Calculated properties

r2SCAN meta-GGA predicts that MgPd2Si [#225] has a density of 7.67 g/cc, a crystal binding energy relative to isolated atoms of 4.25 eV/atom and a density of states at the Fermi energy of 0.354 per eV per atom.
r2SCAN meta-GGA gives ZrRuSi [#189] a density of 7.69 g/cc, an E_hull (compound itself excluded from the hull) of 10 meV per atom, a crystal binding energy relative to isolated atoms of 6.54 eV/atom and a density of states at the Fermi energy of 0.43 per eV per atom.
r2SCAN meta-GGA gives Ti3SnH2 [P42/mmc] (remark: the magnetic order is undecided) a largest atomic magnetic moment of 0.22 μB, a magnetization of 0.20 T, an abs(P(E_F)) of 21 % and an E(lowest non-FM order) − E(FM) of 4 meV per magnetic atom.
r2SCAN meta-GGA gives BaGe2 (barium digermanide) [#212] a formation energy from the elements of -0.6 eV/atom.
the Bethe-Salpeter equation (on r2SCAN's bands) predicts that Li5VSi2O9 [P1] has a Bethe-Salpeter binding energy E_b of the first singlet exciton of 3.171 eV, an offset above S_1 of the lowest singlet exciton that is not optically dark of 501 meV and a ΔE_ST of 340.9 meV.
HSE06+D3 predicts that Ca3AsBr3 [#221] has a net spin moment of 0.0 Bohr magnetons per atom.
r2SCAN meta-GGA gives AgBi2 [#160] a net spin moment of 0.0 Bohr magnetons per atom.
r2SCAN, of the electrons alone, at long wavelengths predicts that AgBSe2 [#122] has an optical birefringence of 0.144 and an optical index n of 2.848.
r2SCAN meta-GGA predicts that Ca2CuPS [#194] (temperature: 300) has a maximum directional lattice thermal conductivity at 300 K from the Boltzmann transport equation with r2SCAN of 8.98 W m⁻¹ K⁻¹, a κ_lat along the lowest-conductivity axis (T = 300 K, r²SCAN) of 4.53 W m⁻¹ K⁻¹, a maximum-to-minimum directional phonon thermal conductivity ratio at 300 K from the r²SCAN functional of 2.0, a direction-averaged phonon thermal conductivity of the isotopically pure crystal at 300 K from the Boltzmann transport equation with r2SCAN of 7.74 W m⁻¹ K⁻¹, a mean phonon Γ/ω (r2SCAN, 300 K) of 1.1 % and a proportion of heat-carrying phonon scattering due to four-phonon interactions in an r2SCAN BTE calculation at 300 K of 7 %.
r2SCAN+rVV10 predicts that KMgBr2Cl [#63] has a formation energy from the elements of -2.0 eV/atom.
r2SCAN meta-GGA gives Hf2InS [#187] a density of 10.59 g/cc, an E_hull (compound itself excluded from the hull) of 56 meV per atom, a crystal binding energy relative to isolated atoms of 5.45 eV/atom and a density of states at the Fermi energy of 0.40 per eV per atom.
HSE06 hybrid DFT gives RbBaLaTi3O9 [#8] a calculated band gap of 3.2 eV.
r2SCAN+rVV10 predicts that ZnBe2Cl6 [#68] has a net spin moment of 0.0 Bohr magnetons per atom.
r2SCAN+rVV10 predicts that In2ZrS4Br2 [#12] has a net spin moment of 0.0 Bohr magnetons per atom.
r2SCAN meta-GGA predicts that NaCaCu2As2 [P-3m1] has a volume of 20 Å^3/atom.
G0W0 with spin-orbit coupling gives Ba4Sb2O [#107] a calculated band gap of 1.4 eV.
r2SCAN meta-GGA gives MgRh5Hg2B2 [#127] a volume of 14 Å^3/atom.
r2SCAN meta-GGA predicts that RuRhSb2 [#11] has a density of 10.00 g/cc, an E_hull (compound itself excluded from the hull) of -1 meV per atom, a crystal binding energy relative to isolated atoms of 4.57 eV/atom and a density of states at the Fermi energy of 0.20 per eV per atom.
r2SCAN meta-GGA predicts that YTa2O6 [#31] has a second-highest principal plasma energy divided by the highest of 0.71, a ⟨ε_2^inter⟩ (λ = 800–2500 nm) of 4.3, an average C_abs/V of a small sphere in water (λ = 700–1350 nm) of 29.1 μm² per μm³ and an average C_abs/V of a small sphere in water (λ = 400–700 nm) of 4.7 μm² per μm³.
r2SCAN meta-GGA predicts that NiCuAl2Si2 [R3m] has a line resistivity at 8 nm linewidth and 300 K (square cross-section, r2SCAN) of 22.5 μΩ cm.
r2SCAN meta-GGA gives ZrHg3SiTe [#129] a width of the hyperbolic energy window of 0.25 eV, a chroma in the L*a*b* color space of 5, a CIELAB lightness of 76, an a* (redness/greenness) of -3, a colour coordinate b* of -4 and a minimum plasma frequency over polarization directions of 1.08 eV.
r2SCAN meta-GGA gives Na4Nb4Mo5O27 [#5] a formation energy from the elements of -2.4 eV/atom.
DFT (PBEsol) gives LiTi2O4 [#44] (wavelength: 633, thickness: 200) a minimum plasma frequency over polarization directions of 0.76 eV, an energy width ΔE of the transparent range above the lowest plasmon resonance of 0.78 eV, a R(633 nm) of 30 %, a plasmonic figure of merit −ε′/ε″ at 633 nm of 0.00, a CIELAB lightness of 45 and an a* (redness/greenness) of 22.
HSE06 hybrid DFT predicts that Ca2NI [#194] has a calculated minimum direct band gap of 3.45 eV.
the Bethe-Salpeter equation (on r2SCAN's bands) gives Sb2O2(SO4) [#15] a Bethe-Salpeter binding energy E_b of the first singlet exciton of 0.783 eV, an E(first bright exciton) − E(S_1) of 0.000 meV, an offset above S_1 of the lowest singlet exciton that is not optically dark of 0.000 meV, a total oscillator strength of the lowest bright exciton of 4.25 per nm³, a first bright exciton's oscillator strength in its most strongly absorbed polarisation of 12.8 per nm³ and a ΔE_ST of 582.5 meV.
r2SCAN meta-GGA gives Sr2NH [R-3m] a density of 3.99 g/cc, an E_hull (compound itself excluded from the hull) of -33 meV per atom and a crystal binding energy relative to isolated atoms of 3.44 eV/atom.
DFT (PBEsol) predicts that Li3Cu2P2 [R-3m] has a density of 3.81 g/cc and a density of states at the Fermi energy of 0.31 per eV per atom.
r2SCAN meta-GGA gives BaNiH3 [#221] (remark: the magnetic order is undecided) a net spin moment of 0.0 Bohr magnetons per atom.
r2SCAN+rVV10 gives Li2MnZr2I12 [P312] a largest atomic magnetic moment of 4.53 μB, a magnetization of 0.00 T and an E(lowest non-FM order) − E(FM) of -2 meV per magnetic atom.
r2SCAN meta-GGA predicts that ScMnCo3Si [#156] has a density of 6.95 g/cc, a crystal binding energy relative to isolated atoms of 4.72 eV/atom and a density of states at the Fermi energy of 0.397 per eV per atom.
r2SCAN meta-GGA gives ThSnH [#63] a density of 9.75 g/cc, an E_hull (compound itself excluded from the hull) of 49 meV per atom and a density of states at the Fermi energy of 0.58 per eV per atom.
r2SCAN meta-GGA predicts that Ba2CdTeO6 [Fm-3m] has a net spin moment of 0.0 Bohr magnetons per atom.